We ran scalar-relativistic r2SCAN on an isolated pair of neutral Kr and I atoms (lowest electronic state found, relative to the separate atoms) (remark: not checked against measurements) and found that its interaction energy (0.7 Å apart) is 965.5 eV, its interaction energy (0.8 Å apart) is 589.4 eV, its interaction energy (0.9 Å apart) is 372.6 eV, its interaction energy (1 Å apart) is 246.2 eV, its interaction energy (1.1 Å apart) is 168.3 eV and its interaction energy (1.2 Å apart) is 117.3 eV.

When a pair of neutral Te and La atoms in vacuum (lowest electronic state found, relative to the separated-atom limit) is calculated with scalar-relativistic Hartree-Fock (remark: not checked against measurements), the interaction energy (2.4 Å apart) is -0.952 eV.

We ran scalar-relativistic LDA on a free pair of neutral beryllium atoms (lowest electronic state found, relative to the separated-atom limit) (remark: not checked against measurements) and found that its interaction energy (1.2 Å apart) is 5.808 eV, its interaction energy (1.3 Å apart) is 4.055 eV, its interaction energy (1.4 Å apart) is 2.825 eV, its interaction energy (1.5 Å apart) is 1.809 eV, its interaction energy (1.6 Å apart) is 1.021 eV and its interaction energy (1.8 Å apart) is 0.213 eV.

We ran scalar-relativistic MP2 on an isolated pair of neutral Na and Re atoms (lowest electronic state found, relative to the separate atoms) (remark: not checked against measurements) and found that its interaction energy (0.3 Å apart) is 5007.2 eV, its interaction energy (0.35 Å apart) is 3332.7 eV, its interaction energy (0.4 Å apart) is 2312.6 eV, its interaction energy (0.45 Å apart) is 1653.2 eV, its interaction energy (0.5 Å apart) is 1201.2 eV and its interaction energy (0.6 Å apart) is 652.3 eV.

We ran scalar-relativistic PBE0 on an isolated pair of neutral C and Ta atoms (lowest electronic state found, relative to the separate atoms) (remark: not checked against measurements) and found that its interaction energy (0.5 Å apart) is 665.5 eV, its interaction energy (0.6 Å apart) is 369.5 eV and its interaction energy (0.7 Å apart) is 210.5 eV.

When a pair of neutral Co and Au atoms in vacuum (lowest electronic state found, relative to the separated-atom limit) is calculated with scalar-relativistic LDA (remark: not checked against measurements), the interaction energy (0.35 Å apart) is 7572.0 eV, the interaction energy (0.4 Å apart) is 5132.3 eV, the interaction energy (0.45 Å apart) is 3604.4 eV, the interaction energy (0.5 Å apart) is 2597.4 eV, the interaction energy (0.6 Å apart) is 1385.3 eV and the interaction energy (0.7 Å apart) is 755.4 eV.

When a pair of neutral Be and Y atoms in vacuum (lowest electronic state found, relative to the separated-atom limit) is calculated with scalar-relativistic r2SCAN (remark: not checked against measurements), the interaction energy (0.1 Å apart) is 10730.7 eV, the interaction energy (0.125 Å apart) is 7411.1 eV, the interaction energy (0.15 Å apart) is 5354.6 eV, the interaction energy (0.2 Å apart) is 3100.9 eV, the interaction energy (0.25 Å apart) is 2002.6 eV and the interaction energy (0.3 Å apart) is 1384.3 eV.

When a pair of neutral H and Ti atoms in vacuum (lowest electronic state found, relative to the separated-atom limit) is calculated with scalar-relativistic CCSD(T) (remark: not checked against measurements; less sure, as one determinant describes the pair poorly), the interaction energy (1.3 Å apart) is -0.327 eV.